{"compound": "La-substituted wurtzite AlN (25% of all cation sites) with substitution limited to every second c-plane cation layer", "system": "relaxed lattice, Al36La12N48 simulation cell", "method": "HSE06", "remark": "the same calculation in r2SCAN+rVV10 missed its lab check", "k_t^2 [%]": 1.6}
{"compound": "wurtzite GaN co-doped with Mg (8.33% of cation sites) and Ti (8.33% of cation sites)", "system": "film orientation (0001), 0% biaxial strain, Ga40Mg4Ti4N48 simulation cell, one quasi-random structure", "method": "r2SCAN", "remark": "not checked against measurements", "k_t^2 [%]": 2.3}
{"compound": "wurtzite GaN with B on 12.5% of the cation sites", "system": "stress-free, one quasi-random Ga42B6N48 cell", "method": "r2SCAN+rVV10", "remark": "not checked against measurements; functionals disagree widely", "k_t^2 [%]": 0.2}
{"compound": "AlN (wurtzite, anion-site occupancy: C 2.08%, O 2.08%)", "system": "relaxed lattice, Al48CN46O simulation cell", "method": "r2SCAN+rVV10", "remark": "this method missed its lab check", "k_t^2 [%]": 5.6}
{"compound": "wurtzite AlN co-doped with Ca (16.7% of cation sites) and Ge (16.7% of cation sites)", "system": "0 GPa, Al32Ca8Ge8N48 quasirandom supercell, single configuration", "method": "PBEsol", "remark": "the same calculation in r2SCAN+rVV10 missed its lab check", "k_t^2 [%]": 5.4}
{"compound": "wurtzite AlN co-doped with Mg (16.7% of cation sites) and Zr (16.7% of cation sites)", "system": "film orientation (0001), 0% biaxial strain, Al32Mg8Zr8N48 simulation cell, one quasi-random structure", "method": "PBEsol", "remark": "the same calculation in r2SCAN+rVV10 missed its lab check", "k_t^2 [%]": 19.7}
{"compound": "wurtzite AlN co-doped with Li (2.08% of cation sites) and Si (4.17% of cation sites)", "system": "0 GPa, Al45Si2LiN48 quasirandom supercell, single configuration", "method": "PBEsol", "remark": "the same calculation in r2SCAN+rVV10 missed its lab check", "k_t^2 [%]": 7.8}
{"compound": "w-GaN:Sc with Sc at 50% of cation sites", "system": "0 GPa, Ga24Sc24N48 quasirandom supercell, single configuration", "method": "r2SCAN+rVV10", "remark": "not checked against measurements", "k_t^2 [%]": 26.8}
{"compound": "wurtzite Al0.75Sc0.25N:Ti with 12.5% cation-site substitution and 4.17% of cation sites vacant for charge compensation", "system": "0 GPa, Al28Sc12Ti6N48 quasirandom supercell, single configuration", "method": "LDA", "remark": "the same calculation in r2SCAN+rVV10 missed its lab check; functionals disagree widely", "k_t^2 [%]": 51.0}
{"compound": "wurtzite AlN co-doped with B (4.17% of cation sites) and Lu (4.17% of cation sites)", "system": "0 GPa, Al44B2Lu2N48 quasirandom supercell, single configuration", "method": "r2SCAN", "remark": "the same calculation in r2SCAN+rVV10 missed its lab check", "k_t^2 [%]": 6.5}
{"compound": "wurtzite Al0.75Sc0.25N with Si on 6.25% of the cation sites and compensating vacancies on 2.08% of the cation sites", "system": "(0001) film at -3% biaxial strain, one quasi-random Al32Sc12Si3N48 cell", "method": "PBEsol", "remark": "the same calculation in r2SCAN+rVV10 missed its lab check", "k_t^2 [%]": 6.6}
{"compound": "w-GaN:Sc with Sc at 8.33% of cation sites", "system": "film orientation (0001), -1% biaxial strain, Ga44Sc4N48 simulation cell, one quasi-random structure", "method": "LDA", "remark": "not checked against measurements", "k_t^2 [%]": 1.9}
{"compound": "wurtzite Al0.75Sc0.25N with Ga on 8.33% of the cation sites", "system": "(0001) film at 0% biaxial strain, one quasi-random Al32Sc12Ga4N48 cell", "method": "PBEsol", "remark": "the same calculation in r2SCAN+rVV10 missed its lab check", "k_t^2 [%]": 15.7}
{"compound": "w-GaN:In with In at 50% of cation sites", "system": "0 GPa, Ga24In24N48 quasirandom supercell, single configuration", "method": "LDA", "remark": "not checked against measurements", "k_t^2 [%]": 3.2}
{"compound": "w-Al0.83Sc0.17N:La with La at 8.33% of cation sites", "system": "0 GPa, Al36Sc8La4N48 quasirandom supercell, single configuration", "method": "r2SCAN+rVV10", "remark": "this method missed its lab check", "k_t^2 [%]": 12.1}
{"compound": "wurtzite Zn0.67Mg0.33O:La with 12.5% cation-site substitution and 6.25% of cation sites vacant for charge compensation", "system": "0 GPa, Zn23Mg16La6O48 quasirandom supercell, single configuration", "method": "PBEsol", "remark": "not checked against measurements", "k_t^2 [%]": 9.8}